First-principles data

Formula; Case; Theory; Remark; Mean energy change per antisite atom on segregation from a substitutional site in bulk RuAl (negative if bound) [eV]
Ru substituting for Al at the asymmetric 35.4° grain boundary (1 -4 1)/(-11 -4 5) (Σ27) in CsCl-type RuAl; lowest arrangement found, 7.06 antisite atoms per nm²; PBEsol; not checked against measurements; -0.81